Relaxed structures from a DFT study of an O dangling bond (backed by one Si) near the interface of SiO2 on Si(001) (model 3)

They can include metastable forms and reference structures, such as a clean host or a free molecule. Learned potentials proposed many of the starting structures, and made any amorphous part.

A reaction's end (H7O69Si133, charge +1), relaxed in r2SCAN:
209
Lattice="10.8886 0 0 0 10.8886 0 0.5359 0.1607 30.0152" pbc="T T T"
O 2.817 8.206 0.156
O 8.318 2.715 0.27
Si 4.405 4.106 0.583
Si 1.659 7.111 0.575
Si 3.944 9.326 0.6
Si 1.286 1.295 0.68
Si 7.451 7.381 0.749
Si 9.142 9.107 0.713
Si 7.249 1.567 0.769
Si 9.42 3.796 0.847
Si 2.827 5.413 1.831
Si 5.582 8.214 1.938
Si 2.834 0.05 1.953
Si 8.303 5.534 1.99
Si 0.088 8.215 1.961
Si 5.665 2.779 2.051
Si 8.31 10.845 2.099
Si 0.057 2.626 2.165
Si 4.219 6.768 3.243
Si 4.226 1.391 3.318
Si 1.494 4.097 3.307
Si 1.459 9.578 3.323
Si 6.965 4.169 3.396
Si 9.714 6.802 3.373
Si 6.845 9.569 3.402
Si 9.637 1.279 3.502
Si 2.852 8.161 4.634
Si 2.855 2.745 4.695
Si 0.166 5.44 4.735
Si 5.549 5.482 4.731
Si 8.281 8.174 4.702
Si 5.533 0.048 4.764
Si 8.29 2.745 4.762
Si 0.147 10.851 4.815
Si 1.502 1.381 6.086
Si 6.915 1.396 6.107
Si 4.205 4.102 6.074
Si 9.682 4.084 6.093
Si 1.52 6.822 6.061
Si 6.928 6.829 6.083
Si 4.176 9.524 6.056
Si 9.633 9.505 6.11
Si 8.298 5.446 7.438
Si 0.133 8.15 7.447
Si 5.555 8.192 7.447
Si 2.839 10.888 7.449
Si 0.137 2.721 7.473
Si 5.562 2.755 7.465
Si 2.859 5.464 7.459
Si 8.284 10.905 7.464
Si 4.197 1.379 8.787
Si 9.65 1.366 8.835
Si 1.503 4.086 8.81
Si 6.942 4.1 8.816
Si 4.217 6.825 8.827
Si 9.665 6.79 8.798
Si 1.472 9.53 8.805
Si 6.907 9.554 8.813
Si 8.283 8.155 10.134
Si 2.868 2.731 10.185
Si 8.285 2.736 10.209
Si 11.022 5.427 10.172
Si 5.592 5.46 10.191
Si 2.837 8.188 10.192
Si 5.542 10.935 10.17
Si 11.013 10.88 10.193
Si 1.511 1.358 11.528
Si 4.241 4.092 11.548
Si 1.495 6.775 11.528
Si 6.958 6.818 11.545
Si 9.618 9.498 11.503
Si 4.185 9.591 11.534
Si 6.87 1.404 11.556
Si 9.671 4.092 11.559
Si 10.951 8.088 12.849
Si 5.574 8.225 12.837
Si 8.207 10.845 12.826
Si 11.053 2.709 12.886
Si 2.901 5.452 12.911
Si 8.317 5.456 12.943
Si 5.56 2.778 13.007
Si 2.844 10.928 12.967
Si 9.586 1.315 14.086
Si 1.424 9.437 14.141
Si 1.555 4.059 14.247
Si 4.273 6.891 14.221
Si 6.883 9.528 14.274
Si 4.197 1.413 14.395
Si 6.965 4.161 14.365
Si 9.658 6.793 14.353
Si 10.877 10.752 15.408
Si 2.807 8.178 15.538
Si 8.376 2.676 15.561
Si 11.095 5.389 15.62
Si 5.76 5.763 15.672
Si 8.257 8.198 15.666
Si 5.575 10.905 15.696
Si 3.045 2.978 15.779
O 1.061 0.903 16.085
Si 10.11 3.642 16.816
Si 4.213 4.634 16.893
Si 1.783 6.569 16.916
Si 3.993 9.635 16.903
Si 9.402 9.76 16.939
Si 7.256 1.152 16.954
Si 0.825 1.998 17.262
O 2.339 2.602 17.262
Si 6.906 7.13 17.271
O 3.007 5.613 17.439
O 8.34 10.91 17.452
H 3.077 10.57 17.615
O 6.734 1.994 18.244
O 5.006 4.006 18.161
H 9.707 4.018 18.182
O 1.068 7.223 18.218
O 9.983 8.994 18.262
Si 5.362 8.53 18.399
O 11.205 1.18 18.554
Si 6.299 3.404 18.913
O 7.547 4.451 18.9
O 9.552 6.425 18.926
Si 10.605 7.668 18.979
Si 7.982 6.011 19.143
O 5.983 9.805 19.241
O 4.742 7.499 19.518
Si 10.937 1.174 20.153
O 5.842 3.13 20.415
O 9.344 1.101 20.494
O 11.006 8.08 20.482
O 0.686 2.532 20.711
O 7.729 6.311 20.726
Si 5.664 10.366 20.742
O 0.727 10.7 20.725
O 4.711 0.775 20.779
O 3.264 2.905 21.046
Si 4.536 7.635 21.133
Si 4.736 2.32 21.273
O 1.593 4.902 21.425
Si 10.965 9.394 21.435
O 7.069 10.793 21.381
O 3.017 7.213 21.473
O 4.896 9.171 21.53
Si 1.792 3.287 21.622
Si 8.614 0.215 21.654
O 9.402 9.695 21.75
O 5.516 6.657 21.952
Si 7.009 6.097 22.176
Si 2.34 6.012 22.333
O 6.998 4.543 22.645
O 5.26 2.486 22.796
O 0.869 9.094 22.797
O 8.717 1.015 23.042
O 3.521 5.221 23.098
O 1.617 2.908 23.175
H 1.2 1.979 23.403
O 7.699 6.966 23.357
O 1.374 6.629 23.467
H 0.72 0.876 23.575
Si 6.224 3.495 23.626
Si 0.693 8 23.97
O 10.032 7.702 24.222
Si 8.111 1.228 24.514
O 7.234 2.587 24.503
Si 3.95 5.145 24.64
O 5.355 4.357 24.682
Si 8.592 7.204 24.684
O 7.222 10.812 24.933
O 4.142 6.638 25.236
O 1.337 8.545 25.332
O 2.788 4.37 25.426
O 9.351 1.43 25.531
O 8.716 5.798 25.504
O 7.988 8.359 25.662
O 5.473 8.871 25.751
H 2.817 10.556 25.812
Si 6.933 9.561 25.923
O 0.787 2.705 26.145
Si 4.581 7.671 26.393
Si 2.156 9.402 26.426
Si 10.197 2.24 26.63
Si 2.067 3.577 26.6
O 9.382 3.604 26.998
Si 8.991 5.181 26.971
O 3.278 8.381 27.052
O 3.158 2.591 27.288
O 5.349 4.126 27.413
O 7 10.171 27.438
O 5.422 6.817 27.507
O 1.138 9.944 27.577
O 5.412 1.427 27.727
O 1.648 4.695 27.695
O 10.219 6.027 27.651
O 7.643 5.367 27.847
O 10.397 1.2 27.876
Si 4.596 2.8 27.973
Si 6.052 5.437 28.072
Si 6.187 0.215 28.472
Si 0.584 5.528 28.55
Si 11.047 10.765 28.556
O 9.922 9.748 29.165
O 1.379 6.747 29.27
H 7.698 7.29 29.337
O 5.123 10.178 29.286
O 7.222 0.913 29.5
O 4.423 3.094 29.572
H 2.335 2.388 29.689
O 10.868 4.526 29.66
O 5.772 5.356 29.688
O 0.95 0.321 29.904

A reaction's end (H7O69Si133, charge +1), relaxed in r2SCAN:
209
Lattice="10.8886 0 0 0 10.8886 0 0.5359 0.1607 30.0152" pbc="T T T"
O 2.806 8.206 0.158
O 8.309 2.713 0.273
Si 4.39 4.105 0.569
Si 1.648 7.108 0.563
Si 3.934 9.327 0.591
Si 1.268 1.289 0.665
Si 7.437 7.378 0.746
Si 9.126 9.104 0.711
Si 7.24 1.564 0.763
Si 9.412 3.797 0.839
Si 2.818 5.415 1.829
Si 2.82 0.05 1.946
Si 5.571 8.216 1.936
Si 5.649 2.777 2.043
Si 8.29 5.532 1.987
Si 0.076 8.213 1.956
Si 8.301 10.844 2.1
Si 0.054 2.629 2.158
Si 4.209 6.77 3.239
Si 4.214 1.39 3.311
Si 1.486 4.1 3.303
Si 1.448 9.577 3.315
Si 6.951 4.167 3.388
Si 9.703 6.801 3.369
Si 6.835 9.57 3.4
Si 9.631 1.283 3.494
Si 2.843 8.162 4.633
Si 2.846 2.746 4.692
Si 0.157 5.441 4.733
Si 5.54 5.483 4.729
Si 8.272 8.175 4.701
Si 5.522 0.05 4.762
Si 8.28 2.746 4.758
Si 0.139 10.851 4.811
Si 1.492 1.382 6.082
Si 6.906 1.397 6.103
Si 4.196 4.104 6.07
Si 9.671 4.086 6.089
Si 1.51 6.823 6.058
Si 6.918 6.83 6.08
Si 4.166 9.526 6.054
Si 9.624 9.507 6.107
Si 8.29 5.449 7.438
Si 5.546 8.194 7.447
Si 11.014 8.152 7.447
Si 2.831 10.891 7.449
Si 11.016 2.723 7.472
Si 5.554 2.757 7.464
Si 2.85 5.465 7.458
Si 8.276 10.907 7.463
Si 4.188 1.384 8.785
Si 9.64 1.37 8.832
Si 1.493 4.089 8.808
Si 6.933 4.104 8.815
Si 4.207 6.828 8.825
Si 9.655 6.795 8.797
Si 1.463 9.534 8.804
Si 6.898 9.557 8.811
Si 8.275 8.16 10.136
Si 2.86 2.735 10.187
Si 8.277 2.74 10.21
Si 11.014 5.431 10.174
Si 5.584 5.464 10.193
Si 2.829 8.191 10.193
Si 5.534 10.939 10.172
Si 11.004 10.884 10.194
Si 1.5 1.364 11.527
Si 4.232 4.098 11.549
Si 1.486 6.781 11.528
Si 6.949 6.824 11.546
Si 9.608 9.505 11.505
Si 4.175 9.598 11.533
Si 6.86 1.411 11.556
Si 9.661 4.099 11.558
Si 5.566 8.232 12.841
Si 8.198 10.852 12.83
Si 11.043 2.714 12.89
Si 2.891 5.458 12.914
Si 8.31 5.462 12.948
Si 10.944 8.095 12.853
Si 5.552 2.785 13.011
Si 2.836 10.934 12.969
Si 9.572 1.327 14.09
Si 1.413 9.448 14.142
Si 1.543 4.067 14.248
Si 4.262 6.901 14.221
Si 6.872 9.538 14.278
Si 4.185 1.422 14.396
Si 6.956 4.171 14.369
Si 9.649 6.802 14.355
Si 10.868 10.764 15.415
Si 2.798 8.187 15.542
Si 8.369 2.688 15.573
Si 11.085 5.395 15.626
Si 5.752 5.778 15.674
Si 8.25 8.209 15.67
Si 5.564 10.916 15.702
Si 3.033 2.985 15.784
O 1.049 0.923 16.078
Si 10.105 3.65 16.83
Si 4.204 4.643 16.893
Si 1.773 6.578 16.92
Si 3.985 9.643 16.907
Si 9.395 9.771 16.948
Si 7.244 1.163 16.966
Si 0.817 2 17.279
O 2.331 2.608 17.264
Si 6.903 7.139 17.275
O 2.999 5.624 17.434
O 8.328 10.917 17.45
H 3.065 10.576 17.615
O 5.007 4.013 18.145
H 9.701 4.035 18.191
O 1.058 7.236 18.214
O 6.727 2.005 18.253
O 9.975 9.001 18.262
Si 5.362 8.544 18.407
O 11.184 1.165 18.549
Si 6.29 3.417 18.923
O 7.542 4.462 18.89
O 9.546 6.441 18.935
Si 10.602 7.681 18.99
Si 7.979 6.017 19.153
O 5.982 9.827 19.229
O 4.747 7.513 19.521
Si 10.931 1.222 20.163
O 5.823 3.162 20.418
O 9.33 1.14 20.491
O 11.02 8.109 20.48
O 0.683 2.594 20.648
O 4.693 0.812 20.724
O 7.715 6.314 20.728
Si 5.644 10.407 20.725
O 0.706 10.745 20.752
O 3.24 2.949 21.034
Si 4.525 7.667 21.138
Si 4.694 2.348 21.262
O 1.576 4.932 21.412
Si 10.942 9.425 21.431
O 7.046 10.842 21.369
O 3.01 7.239 21.465
O 4.875 9.212 21.511
Si 8.597 0.237 21.634
Si 1.759 3.294 21.682
O 9.365 9.701 21.694
O 5.521 6.714 21.966
Si 6.997 6.115 22.184
Si 2.328 6.025 22.318
O 6.965 4.565 22.653
O 5.255 2.48 22.778
O 0.806 9.139 22.817
O 8.732 0.989 23.047
O 3.531 5.261 23.083
H 3.136 0.156 23.217
O 1.572 2.843 23.167
H 2.739 0.781 23.317
O 7.718 6.976 23.353
O 1.386 6.672 23.462
Si 6.2 3.491 23.617
Si 0.691 8.025 23.977
O 10.043 7.698 24.275
Si 8.102 1.226 24.502
O 7.231 2.587 24.48
Si 3.931 5.145 24.625
O 5.322 4.329 24.685
Si 8.59 7.205 24.694
O 7.203 10.816 24.928
O 4.151 6.628 25.248
O 1.353 8.592 25.325
O 2.751 4.396 25.409
O 9.334 1.418 25.533
O 8.687 5.796 25.512
O 7.972 8.36 25.664
O 5.456 8.877 25.757
Si 6.918 9.564 25.915
H 2.841 10.58 25.892
O 0.772 2.69 26.162
Si 4.576 7.666 26.397
Si 2.165 9.409 26.449
Si 10.181 2.232 26.625
Si 2.054 3.571 26.57
O 9.363 3.594 27.001
Si 8.982 5.173 26.97
O 3.27 8.365 27.067
O 3.163 2.596 27.252
O 5.356 4.132 27.415
O 6.991 10.173 27.435
O 5.428 6.827 27.518
O 10.219 6.017 27.64
O 1.131 9.927 27.604
O 5.409 1.435 27.73
O 1.648 4.674 27.696
O 10.374 1.188 27.877
O 7.647 5.368 27.869
Si 4.588 2.809 27.954
Si 6.054 5.443 28.074
Si 6.179 0.217 28.464
Si 0.584 5.516 28.534
Si 11.025 10.758 28.556
O 9.897 9.738 29.165
O 1.375 6.738 29.262
H 7.684 7.292 29.334
O 5.113 10.182 29.282
O 7.214 0.905 29.502
O 4.396 3.104 29.558
H 2.319 2.364 29.658
O 10.861 4.53 29.66
O 5.765 5.359 29.692
O 0.909 0.315 29.921

A reaction's end (H7O69Si133, charge +1), relaxed in r2SCAN:
209
Lattice="10.8886 0 0 0 10.8886 0 0.5359 0.1607 30.0152" pbc="T T T"
O 2.819 8.191 0.132
O 8.334 2.701 0.221
Si 4.397 4.108 0.641
Si 1.667 7.1 0.596
Si 3.937 9.313 0.621
Si 1.298 1.285 0.72
Si 9.141 9.099 0.738
Si 7.257 1.566 0.758
Si 9.448 3.771 0.814
Si 7.456 7.377 0.756
Si 2.823 5.415 1.849
Si 8.337 5.519 1.95
Si 5.585 8.21 1.935
Si 2.843 0.034 1.967
Si 5.686 2.77 2.048
Si 0.097 8.209 1.955
Si 8.304 10.847 2.086
Si 0.055 2.625 2.169
Si 4.239 1.388 3.325
Si 1.495 4.091 3.321
Si 4.23 6.768 3.259
Si 1.463 9.568 3.338
Si 6.996 4.167 3.387
Si 9.723 6.792 3.366
Si 6.847 9.569 3.402
Si 9.638 1.27 3.508
Si 2.861 8.158 4.632
Si 2.867 2.743 4.688
Si 0.17 5.44 4.733
Si 5.571 5.473 4.714
Si 8.289 8.171 4.682
Si 5.542 0.045 4.762
Si 8.302 2.743 4.752
Si 0.154 10.852 4.808
Si 1.513 1.381 6.086
Si 6.925 1.398 6.106
Si 4.22 4.1 6.07
Si 9.689 4.082 6.094
Si 1.528 6.821 6.062
Si 6.94 6.829 6.076
Si 4.183 9.524 6.059
Si 9.639 9.5 6.103
Si 8.308 5.449 7.424
Si 2.873 5.464 7.441
Si 0.139 8.152 7.432
Si 5.569 8.192 7.432
Si 2.85 10.892 7.438
Si 8.296 10.904 7.446
Si 0.15 2.724 7.46
Si 5.572 2.755 7.451
Si 4.211 1.381 8.783
Si 9.662 1.367 8.824
Si 1.515 4.09 8.802
Si 6.952 4.102 8.807
Si 4.229 6.827 8.817
Si 9.676 6.793 8.791
Si 1.48 9.533 8.795
Si 6.92 9.557 8.805
Si 8.296 8.162 10.118
Si 2.88 2.736 10.165
Si 8.298 2.739 10.185
Si 11.035 5.435 10.154
Si 5.604 5.464 10.169
Si 2.849 8.195 10.167
Si 5.559 10.94 10.155
Si 11.025 10.884 10.174
Si 1.524 1.363 11.514
Si 6.894 1.404 11.548
Si 4.254 4.098 11.532
Si 9.683 4.096 11.539
Si 1.508 6.788 11.514
Si 6.969 6.823 11.529
Si 9.632 9.505 11.492
Si 4.197 9.596 11.518
Si 10.97 8.106 12.834
Si 5.587 8.233 12.811
Si 8.236 10.854 12.821
Si 11.064 2.717 12.857
Si 2.917 5.466 12.882
Si 8.33 5.461 12.915
Si 2.858 10.934 12.945
Si 5.573 2.782 12.979
Si 9.622 1.323 14.09
Si 1.437 9.458 14.139
Si 1.567 4.071 14.211
Si 4.284 6.908 14.202
Si 6.977 4.166 14.339
Si 9.671 6.801 14.325
Si 6.893 9.534 14.255
Si 4.215 1.417 14.374
Si 10.889 10.752 15.423
Si 8.377 2.682 15.539
Si 2.82 8.19 15.527
Si 11.11 5.402 15.583
Si 5.77 5.767 15.64
Si 8.258 8.189 15.64
Si 3.059 2.996 15.725
Si 5.591 10.912 15.681
O 1.046 0.822 16.249
Si 10.11 3.662 16.776
Si 4.222 4.643 16.846
Si 7.274 1.152 16.936
Si 1.797 6.569 16.887
Si 4.012 9.643 16.898
Si 9.391 9.743 16.907
O 2.356 2.643 17.227
Si 6.911 7.127 17.248
Si 0.842 2.056 17.268
O 3.02 5.614 17.431
O 8.36 10.913 17.458
H 3.118 10.569 17.648
O 5.004 3.999 18.13
H 9.72 4.042 18.149
O 1.075 7.195 18.213
O 6.75 1.982 18.252
O 9.992 8.994 18.252
Si 5.387 8.532 18.377
O 0.42 1.435 18.708
Si 6.296 3.402 18.874
O 7.542 4.446 18.93
Si 10.609 7.659 18.945
O 9.551 6.421 18.952
Si 7.97 6.018 19.118
O 6.011 9.795 19.266
O 4.77 7.507 19.527
Si 10.894 1.214 20.224
O 5.795 3.134 20.384
O 9.297 1.133 20.507
O 11.029 8.072 20.462
O 7.705 6.326 20.716
Si 5.647 10.371 20.733
O 4.655 0.763 20.765
O 0.669 10.724 20.76
O 0.573 2.49 21.074
O 3.223 2.886 21.101
Si 4.566 7.648 21.125
Si 4.735 2.302 21.243
Si 10.902 9.378 21.396
O 7.007 10.883 21.427
O 1.561 4.942 21.461
O 3.032 7.242 21.475
Si 8.575 0.204 21.639
Si 1.794 3.359 21.591
O 4.907 9.178 21.555
O 9.321 9.658 21.646
O 5.497 6.648 21.985
Si 7.006 6.097 22.16
Si 2.335 6.088 22.341
O 6.99 4.532 22.622
O 5.213 2.496 22.778
O 0.764 9.142 22.803
O 8.794 0.93 23.066
O 3.462 5.21 23.114
O 1.69 2.968 23.292
O 7.699 6.941 23.36
O 1.354 6.681 23.461
H 0.933 2.458 23.614
Si 6.226 3.477 23.591
Si 0.65 8.047 23.983
H 2.144 3.477 24.085
O 10.011 7.7 24.262
O 7.234 2.539 24.431
Si 8.103 1.175 24.504
Si 3.948 5.108 24.648
O 5.351 4.336 24.657
Si 8.565 7.188 24.705
O 7.194 10.776 24.907
O 2.729 4.142 25.243
O 4.024 6.54 25.349
O 1.342 8.604 25.309
O 9.344 1.419 25.517
O 8.706 5.781 25.511
O 7.947 8.341 25.668
O 5.431 8.805 25.703
H 2.831 10.572 25.844
Si 6.877 9.534 25.92
O 0.759 2.673 26.083
Si 4.546 7.647 26.432
Si 2.146 9.424 26.451
Si 2.025 3.546 26.615
Si 10.16 2.222 26.654
O 9.381 3.603 26.975
Si 8.967 5.179 26.996
O 3.249 8.382 27.06
O 3.118 2.611 27.319
O 5.269 4.152 27.406
O 6.919 10.175 27.408
O 1.612 4.791 27.525
O 5.417 6.822 27.522
O 1.111 9.966 27.564
O 5.37 1.439 27.724
O 10.18 6.031 27.679
O 7.6 5.325 27.829
O 10.395 1.198 27.878
Si 4.571 2.811 28.019
Si 6.019 5.429 28.106
Si 6.15 0.225 28.488
Si 0.577 5.529 28.545
Si 11.035 10.761 28.595
O 9.912 9.744 29.168
O 1.397 6.713 29.266
H 7.702 7.305 29.336
O 5.094 10.184 29.287
O 7.22 0.929 29.461
O 4.408 3.108 29.596
O 10.921 4.425 29.575
H 2.338 2.369 29.714
O 5.758 5.346 29.702
O 0.958 0.327 29.905

A reaction's end (H7O69Si133, charge +1), relaxed in r2SCAN:
209
Lattice="10.8886 0 0 0 10.8886 0 0.5359 0.1607 30.0152" pbc="T T T"
O 2.814 8.204 0.146
O 8.317 2.713 0.263
Si 4.393 4.105 0.56
Si 1.655 7.107 0.552
Si 3.942 9.326 0.581
Si 1.277 1.288 0.654
Si 7.446 7.378 0.734
Si 9.136 9.104 0.695
Si 7.247 1.564 0.751
Si 9.42 3.797 0.829
Si 2.824 5.414 1.821
Si 2.828 0.049 1.936
Si 0.084 8.212 1.945
Si 5.58 8.214 1.925
Si 5.656 2.777 2.031
Si 8.298 5.532 1.977
Si 0.061 2.627 2.148
Si 8.309 10.842 2.086
Si 4.217 6.768 3.228
Si 4.223 1.388 3.301
Si 1.493 4.098 3.294
Si 1.457 9.575 3.304
Si 6.959 4.166 3.377
Si 9.712 6.8 3.358
Si 6.845 9.568 3.388
Si 9.639 1.28 3.482
Si 2.851 8.161 4.623
Si 2.855 2.744 4.683
Si 8.288 2.744 4.747
Si 0.165 5.439 4.724
Si 5.548 5.482 4.719
Si 8.281 8.173 4.691
Si 5.532 0.048 4.751
Si 0.147 10.849 4.801
Si 1.519 6.821 6.048
Si 4.176 9.524 6.044
Si 1.502 1.379 6.072
Si 6.915 1.395 6.093
Si 4.206 4.101 6.061
Si 9.68 4.083 6.079
Si 6.927 6.828 6.07
Si 9.633 9.505 6.097
Si 8.299 5.446 7.429
Si 2.86 5.463 7.449
Si 0.135 8.15 7.438
Si 5.556 8.191 7.437
Si 2.84 10.888 7.439
Si 0.137 2.72 7.462
Si 5.564 2.754 7.454
Si 8.285 10.905 7.454
Si 4.198 1.38 8.775
Si 9.65 1.367 8.823
Si 1.504 4.086 8.799
Si 6.943 4.101 8.806
Si 4.218 6.825 8.816
Si 9.666 6.791 8.787
Si 1.474 9.53 8.795
Si 6.909 9.554 8.802
Si 8.285 8.156 10.127
Si 2.871 2.732 10.177
Si 8.288 2.737 10.202
Si 11.025 5.428 10.165
Si 5.595 5.461 10.183
Si 2.84 8.188 10.184
Si 5.545 10.936 10.163
Si 11.015 10.881 10.185
Si 1.512 1.36 11.518
Si 6.871 1.407 11.547
Si 4.243 4.095 11.54
Si 1.497 6.777 11.52
Si 6.96 6.82 11.537
Si 9.62 9.501 11.495
Si 4.187 9.593 11.525
Si 9.673 4.094 11.55
Si 10.955 8.09 12.845
Si 5.578 8.226 12.834
Si 8.21 10.848 12.82
Si 11.057 2.711 12.882
Si 2.903 5.454 12.906
Si 8.321 5.458 12.94
Si 5.563 2.782 13.003
Si 2.847 10.93 12.961
Si 9.586 1.321 14.078
Si 1.426 9.443 14.134
Si 1.558 4.062 14.243
Si 4.274 6.894 14.215
Si 9.662 6.796 14.348
Si 6.887 9.532 14.268
Si 4.197 1.418 14.387
Si 6.968 4.166 14.361
Si 10.881 10.759 15.406
Si 2.81 8.182 15.534
Si 8.384 2.683 15.561
Si 11.098 5.39 15.62
Si 5.764 5.771 15.671
Si 8.263 8.203 15.664
Si 5.578 10.912 15.689
Si 3.048 2.98 15.781
O 1.06 0.92 16.068
Si 10.118 3.645 16.822
Si 4.218 4.638 16.893
Si 1.785 6.574 16.916
Si 3.998 9.642 16.893
Si 9.408 9.766 16.941
Si 7.259 1.158 16.951
Si 0.829 1.993 17.272
O 2.344 2.6 17.259
Si 6.915 7.135 17.27
O 3.011 5.619 17.429
O 8.34 10.911 17.44
H 3.079 10.576 17.602
O 6.739 2.003 18.234
O 5.018 4.013 18.151
H 9.71 4.029 18.183
O 1.071 7.233 18.211
O 9.989 8.998 18.256
Si 5.371 8.543 18.395
O 11.196 1.154 18.54
Si 6.308 3.411 18.915
O 7.557 4.458 18.884
O 9.56 6.438 18.93
Si 10.616 7.679 18.986
Si 7.992 6.014 19.148
O 5.987 9.824 19.222
O 4.746 7.513 19.503
Si 10.944 1.215 20.154
O 5.855 3.136 20.411
O 9.344 1.135 20.485
O 11.03 8.107 20.477
O 0.7 2.588 20.633
O 4.696 0.797 20.736
O 7.729 6.308 20.725
Si 5.654 10.396 20.722
O 0.721 10.74 20.748
O 3.266 2.954 20.994
Si 4.529 7.657 21.122
Si 4.71 2.341 21.25
O 1.589 4.92 21.393
O 3.012 7.233 21.45
Si 10.956 9.422 21.43
O 7.058 10.834 21.36
O 4.89 9.196 21.505
Si 8.609 0.235 21.629
Si 1.788 3.283 21.656
O 9.38 9.701 21.697
O 5.52 6.692 21.939
Si 6.998 6.106 22.174
Si 2.333 6.016 22.301
O 6.967 4.556 22.644
O 5.251 2.478 22.773
O 0.821 9.136 22.817
O 8.736 0.992 23.039
O 1.626 2.814 23.138
O 3.536 5.259 23.071
O 1.386 6.66 23.442
O 7.696 6.972 23.351
Si 6.2 3.487 23.61
H 10.456 3.701 23.638
H 9.782 4.018 23.727
Si 0.686 8.007 23.963
O 10.034 7.68 24.234
Si 8.104 1.228 24.495
O 7.228 2.585 24.476
Si 3.932 5.143 24.615
O 5.324 4.33 24.677
Si 8.584 7.206 24.681
O 7.2 10.819 24.914
O 4.149 6.627 25.238
O 1.328 8.552 25.331
O 2.751 4.394 25.395
O 9.331 1.411 25.533
O 8.673 5.806 25.514
O 7.986 8.373 25.649
O 5.466 8.872 25.741
H 2.817 10.559 25.812
Si 6.923 9.567 25.901
O 0.773 2.688 26.149
Si 4.58 7.668 26.382
Si 2.157 9.401 26.419
Si 10.181 2.235 26.616
Si 2.055 3.57 26.559
O 9.364 3.597 26.992
Si 8.981 5.175 26.965
O 3.276 8.378 27.047
O 3.164 2.597 27.243
O 5.356 4.135 27.406
O 6.994 10.176 27.422
O 5.429 6.828 27.506
O 10.219 6.018 27.635
O 1.143 9.944 27.58
O 5.411 1.436 27.721
O 1.649 4.676 27.682
O 10.38 1.195 27.872
Si 4.59 2.81 27.945
O 7.648 5.365 27.869
Si 6.054 5.445 28.066
Si 6.183 0.219 28.453
Si 0.587 5.517 28.524
Si 11.036 10.762 28.542
O 9.912 9.736 29.149
O 1.382 6.739 29.25
H 7.691 7.29 29.323
O 5.12 10.182 29.273
O 7.22 0.907 29.49
O 4.401 3.104 29.549
H 2.325 2.366 29.649
O 10.87 4.53 29.651
O 5.762 5.363 29.683
O 0.921 0.313 29.907
